Computed values

Within TASK, an O vacancy near the interface of amorphous HfO₂ on single-layer MoS₂ (3.1 Å from interface 1 in a-HfO₂, coordinated by 3 Hf) (remark: one site in one model; one charge is only metastable; a lower structure may be missing; the same calculation in HSE06 missed its lab check) is found to have a Fermi level at the +2/+1 charge-state crossover, relative to the monolayer MoS₂ VBM of 2.04 eV. Within TASK, an S vacancy near the interface of amorphous SiO₂ on single-layer MoS₂ (located in the single layer of MoS₂, 1.5 Å off interface #1) (remark: one site in one model; one charge is only metastable; the same calculation in HSE06 missed its lab check) is found to have a Fermi level at the +1/0 charge-state crossover, relative to the monolayer MoS₂ VBM of -0.15 eV. Within TASK, an S vacancy near the interface of h-BN on monolayer MoS2 (1.5 Å into the monolayer MoS2 from interface 2, at a site bonded to 3 Mo) (remark: one site in one model; includes a wider rearrangement of the stack; not converged with the cell's size; a broken-symmetry spin state; the same calculation in HSE06 missed its lab check) is found to have a Fermi level at the 0/-1 charge-state crossover, relative to the monolayer MoS₂ VBM of 1.38 eV. an O dangling bond (backed by two Al) near the interface of amorphous Al₂O₃ on monolayer MoS₂ (1.2 angstroms inside the Al₂O₃ (amorphous) from interface 1) was studied in HSE06+D3(BJ) (remark: one site in one model; the defect moves or rebonds away from this site; includes a wider rearrangement of the stack; its depth differs with its charge; this method missed its lab check), where its Fermi level at the +1/-1 charge-state crossover, relative to the monolayer MoS₂ VBM equals 0.77 eV.